DFT results

Task: estimate the GGA-PBEsol result for the band of the symmetric In-C stretch of CH3 bonded to In (one mode per cell) at the reacting site after the step O-H* + InMe3 → O-InMe2* + CH4 on SiO2(101) (α-cristobalite, 4.9 single silanols/nm²) (1.6 nm² supercell) (remark: not checked against measurements; the product may have lower forms).
Answer: infrared intensity per cell for polarization perpendicular to the surface 4.9 km/mol

Task: estimate the GGA-PBEsol result for the band of the Sb-H stretch of SbH2 bonded to Ge (2 modes per cell) at the reacting site after the step SbH3(g) → SbH2* + H* (at the two atoms of one dimer (bare Ge and bare Ge)) on H/Si(001)-(2×1) (fully covered apart from the reacting sites) (2.4 nm² supercell) (remark: not checked against measurements; the product may have lower forms; rough, from few k-points).
Answer: absolute IR intensity A per cell (E ∥ surface, both directions summed) 230 km/mol

Q: What does GGA-PBEsol give for the band of the rock of CH3 bonded to Si (mixed with the antisymmetric Si-C stretch of CH3 bonded to Si; the 3rd highest in wavenumber of 3 such; 2 modes per cell) at the reacting site after the step O-H* + SiMe3(NMe2) → O-SiMe3* + HNMe2 on hydroxyl-covered wurtzite-type ZnO(0001) with 5.6 bridged OH groups per nm² (1.1 nm² supercell) (remark: not checked against measurements; the slab has an unscreened polarization field; the product may have lower forms; rough, from few k-points)?
A: The absolute IR intensity A per cell (E ∥ surface, both directions summed) is 17 km/mol.

Q: What does rev-vdW-DF2 give for the band of the Hf-Cl stretch of Cl bonded to Hf (one mode per cell) at the reacting site after the step (O)2HfCl2* + H2O → (O)2HfCl(OH)* + HCl (earlier: HfCl4 binds at O-H and loses Cl as HCl, then the grafted group loses Cl as HCl to another O-H) on hydroxylated monoclinic HfO2(-111), with 2.3 terminal OH and 2.3 bridging OH per nm² (1.3 nm² cell) (remark: not checked against measurements; the product may have lower forms; less sure, as it couples to atoms that were held)?
A: The infrared intensity per cell for polarization perpendicular to the surface is 19 km/mol.

Q: What does rev-vdW-DF2 give for the band of the O-H stretch of OH bonded to Ge (3 modes per cell) at the reacting site before the step O-H* + MoO2Cl2 → O-MoO2Cl* + HCl on Ge(100)-(2×1), with one OH and one H on each dimer, and every OH on the same side of the row (1.3 nm² cell) (remark: not checked against measurements)?
A: The infrared intensity per cell for polarization perpendicular to the surface is 47 km/mol.

Task: estimate the r2SCAN+rVV10 result for the band of the rock of CH3 bonded to C (mixed with the rock of CH2 bonded to C and N; the 3rd highest in wavenumber of 3 such; 2 modes per cell) at the reacting site after the step N-H* + Hf(NEtMe)4 → N-Hf(NEtMe)3* + HNEtMe on β-Si3N4(0001) with 6.0 NH2/nm² and 6.0 NH/nm² (1.5 nm² supercell) (remark: not checked against measurements; the product may have lower forms).
Answer: infrared intensity per cell for polarization perpendicular to the surface 3.1 km/mol

Q: What does GGA-PBEsol give for the band of the Si-H stretch of SiH bonded to two Ge and Si (one mode per cell) at the reacting site after the step SiH2Cl2(g) → SiHCl2* + H* (at the two atoms of one dimer (bare Si and bare Si)) on clean Si0.25Ge0.75(001)-2×1 (2.5 nm² supercell) (remark: not checked against measurements; the product may have lower forms; rough, from few k-points)?
A: The absolute IR intensity A per cell (E ∥ surface, both directions summed) is 4.8 km/mol.

Task: estimate the GGA-PBEsol result for the band of the N-H stretch of NH bonded to Al and Mo (one mode per cell) at the reacting site after the step N-H* + MoO2Cl2 → N-MoO2Cl* + HCl on AlN(10-10), with one NH2 on each top Al and one H on each top N (0.9 nm² cell) (remark: not checked against measurements; the product may have lower forms).
Answer: infrared intensity per cell for polarization perpendicular to the surface 0.0 km/mol

Task: estimate the r2SCAN+rVV10 result for the band of the skeletal bend at Al bonded to three F and three O (mixed with the symmetric Al-F stretch of F bonded to two Al; motion of the slab's own bonds; one mode per cell) on fluorinated α-Al2O3(0001), with 15.3 bridging F per nm² (1.4 nm² supercell) (remark: not checked against measurements; less sure, as it couples to atoms that were held).
Answer: infrared intensity per cell for polarization perpendicular to the surface 740 km/mol

Task: estimate the rev-vdW-DF2 result for the band of the torsion of OH bonded to Ga (the higher in wavenumber of 2 such; 2 modes per cell) on hydroxylated β-Ga2O3(010), with 5.8 terminal OH and 5.8 bridging OH per nm² (1.4 nm² cell) (remark: not checked against measurements).
Answer: infrared intensity per cell for polarization perpendicular to the surface 10 km/mol

Q: What does rev-vdW-DF2 give for the band of the antisymmetric deformation of NH3 bonded to Ga (mixed with the scissor of NH2 bonded to Ga; 6 modes per cell) on GaN(0001) with Ga on-top site coverages θ(NH2) = 0.75 and θ(NH3) = 0.25 (1.0 nm² supercell) (remark: not checked against measurements; the slab has an unscreened polarization field)?
A: The infrared intensity per cell for polarization perpendicular to the surface is 3.2 km/mol.